| crystal | system | theory | remark | lowest eigenvalue of the elastic dipole tensor in charge state -1, with the Fermi level at the VBM (positive for lattice expansion) [eV] | middle eigenvalue of the elastic dipole tensor, charge state -1, E_F at the valence band maximum (positive for lattice expansion) [eV] | P_max(q = -1, E_F = E_VBM), largest eigenvalue of the elastic dipole tensor (positive = expansion) [eV] |
|---|---|---|---|---|---|---|
| corundum (Al2O3) | N–Ca complex (NO–CaAl), lowest-energy configuration for each charge state | DFT-HSE06 | the supercell may bias an open shell's anisotropy; not checked against measurements | 13.6 | 29.5 | 30.4 |